{"formula": "Cd2Ga2O5", "sg": "R3m", "case": "lattice fixed to that of Cd2In2O5", "xc": "DFT (LDA)", "mean density of states in a window of roughly ±0.2 eV centred on E_F [states/eV per atom]": 0.382}
{"formula": "KZrO3", "sg": "C2/m", "xc": "vdW-DF-cx", "volume [Å3/atom]": 14.4}
{"formula": "Hf2CN4", "sg": "P-3m1", "xc": "MACE-MPA-0 (machine-learned potential)", "lowest q = 0 optical phonon frequency ν_opt (minus sign if imaginary) [cm⁻¹]": 106.1}
{"formula": "Ni2PtAl3", "sg": "Cmmm", "case": "lattice fixed to that of Ni2CuAl3", "xc": "DFT-r2SCAN", "remark": "without LO-TO splitting", "top zone-centre optical mode [cm⁻¹]": 394}